First-principles data

When a (11-20)-oriented Ti2CoAl surface (space group R3m) (slab thickness = 7.1 Å) is calculated with PBEsol, the vacuum work function is 3.70 eV.
When a (11-20) surface slab of LaAuCu2 (approximately 9 Å thick, indexed in the ordered unit cell, with Ag on the outermost Au sites) is calculated with EV93, the vacuum work function is 3.11 eV.
When a freestanding sheet of NbSe5 is calculated with r²SCAN-L (remark: doubtful), the vacuum work function is 4.29 eV.
When a (110)-oriented AgCu5 surface (space group Amm2) (slab thickness = 5.5 Å) is calculated with r²SCAN, the vacuum work function is 4.47 eV.
We ran r²SCAN+SOC on a (001)-oriented Hf5CN4 surface (space group I4/mmm) (slab thickness = 11.3 Å) and found that its vacuum work function is 1.98 eV.
We ran HSEsol on the (100) surface of LaTaGe (space group P4/nmm) (6.1 Å film) and found that its vacuum work function is 3.46 eV.
We ran PBEsol on a (110)-oriented Sc8FeCu2 surface (space group C2/m) (slab thickness = 4.5 Å) and found that its vacuum work function is 3.03 eV.
We ran optPBE-vdW on a (100)-oriented Ca3Al2Si2 surface (space group Immm) (slab thickness = 10.2 Å) and found that its vacuum work function is 3.98 eV.
When the (001) surface of TiNb2 (space group I4/mmm) (9.6 Å film) is calculated with optB88-vdW, the vacuum work function is 3.41 eV.
When a (110)-oriented SrRh2SiGe surface (space group P4/nmm) (slab thickness = 8.5 Å) is calculated with PBEsol, the vacuum work function is 3.75 eV.
When a (100)-oriented MgAg2Cu surface (space group I-4m2) (slab thickness = 7.9 Å) is calculated with v2-sregTM, the vacuum work function is 4.04 eV.
We ran LDA on a freestanding sheet of Ti2PSe2 (space group R-3m) (layer count 3) and found that its vacuum work function is 5.54 eV.
When a (100)-oriented CaAuIn surface (space group Pnma) (slab thickness = 10.9 Å) is calculated with r²SCAN+D4, the vacuum work function is 2.75 eV.
We ran WC on the (10-10) surface of BaSr (space group P-3m1) (14.7 Å film) and found that its vacuum work function is 2.39 eV.
When a (110)-oriented Mn2Fe2PdNi3 surface (space group P4/mmm) (slab thickness = 5.6 Å) is calculated with r²SCAN, the vacuum work function is 4.46 eV.
When a (11-20)-oriented LaCo2 surface (space group P6/mmm) (slab thickness = 7.8 Å) is calculated with HSE06 (remark: doubtful), the vacuum work function is 2.83 eV.
When a (001)-oriented Pd6CuAl2 surface (space group Fmmm) (slab thickness = 6.1 Å) is calculated with PBEsol, the vacuum work function is 4.91 eV.
We ran BLYP on a (100) film of Pt4NiCu5 (about 13 Å thick (on the ordered crystal's own axes), with Co for the outermost Cu) and found that its vacuum work function is 4.23 eV.
We ran HSE06 on the (110) surface of Mg4In3Ga (space group P4/mmm) (4.5 Å film) (remark: doubtful) and found that its vacuum work function is 3.84 eV.
We ran optPBE-vdW on the (100) surface of Y2Cu2Ga (space group C2/c) (9.1 Å film) and found that its vacuum work function is 3.08 eV.
We ran r²SCAN on a (010) film of AlCu (about 8 Å thick (on the ordered crystal's own axes), with Ti for the outermost Al) and found that its vacuum work function is 4.54 eV.
We ran PBEsol on a (110)-oriented HfZr2Ag surface (space group P4/mmm) (slab thickness = 6.7 Å) and found that its vacuum work function is 3.92 eV.
We ran PBEsol on a (110) surface slab of W5As4 (approximately 14 Å thick) and found that its vacuum work function is 4.20 eV.
When a (100)-oriented ScNiC2 surface (space group P4/nmm) (slab thickness = 6.7 Å) is calculated with r²SCAN, the vacuum work function is 3.81 eV.